Simulation summary

## homoepitaxial Ru adatom at the A step of Ru(0001) (square microfacet, Zn in every third edge site)
PBEsol results
remark: the same calculation in r2SCAN+rVV10 missed its lab check on barriers; the adatom is metastable, as it's lower once it enters or rearranges the surface; the added element's arrangement is assumed
Ehrlich-Schwoebel (ES) barrier, exchange mechanism, as descent saddle minus terrace saddle: 0.007 eV